rutile GeO2 in P42/mnm, +4.5% shear strain between [110] and [001]; HSEsol; calculated bandgap: 3.0 eV; vs experiment: unstrained GeO2 (rutile, P42/mnm): band gap 4.68 eV
Nb2BiGe2Sb in P4mm, No. 99, (100)-plane biaxial strain: -1.6%; PBEsol; V/N: 19 Å3/atom
ordered Si0.5Ge0.5 in I-4m2, No. 119, (001) in-plane biaxial strain of -2.4%, no out-of-plane cell relaxation; PBEsol; strain energy E_s: 15.92 meV/atom; average of the two in-plane principal stresses (tension taken as positive): -5.135 GPa
Al4PAs3 in Cm; PBE; v_L (polycrystal): 6.184 km/s; v_t (polycrystal): 3.547 km/s; θ_D from the mean sound velocity: 413.4 K
Sr2FeNbO6 in P4/mmm; PBEsol; DOS near E_F (about ±0.2 eV): 0.268 states/eV per atom; spin polarization ratio near the Fermi energy: -35.59 %; maximum spin magnetic moment on a single atom: 2.998 μ_B
ordered Ge0.25Si0.75O2 in P312, No. 149; r2SCAN; calculated bandgap: 5.1 eV
ScInPI in P4mm, No. 99, under 4.5 GPa; rev-vdW-DF2; calculated density: 5.771 g/cm3; mean NN distance: 2.908 Å; shortest I–neighbor distance in the first coordination shell: 3.170 Å; distance from I to its farthest first-shell neighbor: 3.170 Å; volume strain ε_V: -23.77 %
ReTiS3Se in P3m1, No. 156, (0001)-plane biaxial strain: -2%; PBE+D3(BJ); maximum spin magnetic moment on a single atom: 0.254 μ_B; strain energy E_s: 8.782 meV/atom; average of the two in-plane principal stresses (tension taken as positive): -3.497 GPa
VCo2Ge in Fm-3m, at 8 GPa; r2SCAN; DOS near E_F (about ±0.2 eV): 0.674 states/eV per atom; average electron speed at the Fermi level: 2.244 10⁵ m/s; spin polarization ratio near the Fermi energy: 99.97 %; maximum spin magnetic moment on a single atom: 1.148 μ_B
ordered Hg0.5Zn0.5S in P2, No. 3, uniaxial strain ∥ [001]: -1.2%; PET-OMAD-S (machine-learned potential); V/N: 20 Å3/atom
Na2CO3 in P6_3/mmc, No. 194, (0001)-plane biaxial strain: +3%; PBE; electron band mass: 0.60 m0
rock-salt LaTe in Fm-3m; PBEsol (remark: without LO-TO splitting); highest Γ-point phonon frequency: 157 1/cm